At the rev-vdW-DF2 level, SnPtSe$_2$S$_2$ (P2$_1$/m) ((2+2) SL) shows an average electron effective mass of 0.38 m_e.
According to mBJ, GaScAs2 (R3m) (remark: doubtful) has an average electron effective mass of 0.60 m_e.